Computed values

When a surface O atom (bonded to H and 3 Al; donating an H bond to F; 0.2 Å above the adsorbate-free surface's top heavy atom) beside reacted HF (split into F (on Al) and H (on O)) on clean (1-102)-oriented α-Al2O3 surface (θ = 0.82 nm⁻²) is calculated with r²SCAN on r²SCAN+rVV10 geometries (remark: other products may be lower), the ground-state Bader charge of O is -1.54 e and the Bader charge of O with the core hole (hole charge included) is -0.96 e.

We ran r2SCAN on Cr replacing Zr in baddeleyite (zirconium dioxide) (charge +2, atom: O with 1 Cr at 1.74 Å and 3 Zr at 2.39 to 2.86 Å, 1.7 Å from the defect) (remark: metastable, as the same atoms form a lower defect; the ground state's spin is unsure) and found that its ground-state Bader charge of O is -0.99 e and its shift in the QTAIM atomic charge of O from its value in the defect-free crystal is 0.37 e.

We ran r²SCAN on r²SCAN+rVV10 geometries on a surface O atom (bonded to H and Si, and to Mn of the adsorbate; level with the adsorbate-free surface's top heavy atom) beside the adsorbed product of the step O-H* + Mn(EtCp)2 → O-Mn(EtCp)* + EtCpH on α-cristobalite SiO2(101) with 4.9 single silanols per nm² (coverage 0.61 per nm²) (remark: the product may have lower forms) and found that its ground-state Bader charge of O is -1.46 e and its Bader charge of O with the core hole (hole charge included) is -0.90 e.

We ran r2SCAN on interstitial O adjacent to In replacing Ga in β-gallium(III) oxide (#12) (charge state -2, O site with 3 Ga neighbours at 1.84–1.94 Å and Ga site with 6 O neighbours at 1.94–2.07 Å) and found that its Bader atomic charge at a single O site (distance to defect centre: 3.7 Å) is -1.29 e.